Calculated properties

rev-vdW-DF2//r²SCAN+rVV10 gives the reaction Mo(MeCp)(CO)2(NO) → O* + C8H7MoNO2* (Mo(MeCp)(CO)2(NO) = dicarbonyl(methylcyclopentadienyl)(nitrosyl)molybdenum) at a full inhibitor layer of acetic acid (bound by AcOH → C2H3O* + O* + ½ H2; 3.9 per nm²) on bare Mo(110) (1.54 nm² cell) (remark: not checked against measurements) a reaction energy with the products still adsorbed, referenced to the separated reactants of -3.75 eV.